Computed values

* amorphous-phase InGaZnO4, Zn atom (bonded to 4 O; 3.48 Å from the defect) at an O vacancy holding two H (charge +2; as one H on metal and a hydroxyl; the missing O was bonded to 2 Ga and 1 Zn; nearest metals Ga at 2.0 Å, Zn at 2.1 Å, Ga at 2.5 Å, Ga at 3.1 Å and In at 3.4 Å): r2SCAN (remark: not checked against measurements; a learned potential made the glass; without the cell's charged background, about 0.2 eV higher per unit of positive charge; with the core hole its sign may differ) initial-state contribution to the Zn 1s binding energy shift from the average over Zn atoms in the defect-free film 0.20 eV, initial-state contribution to the Zn 1s binding energy shift, referenced to the same atom with no defect present 0.19 eV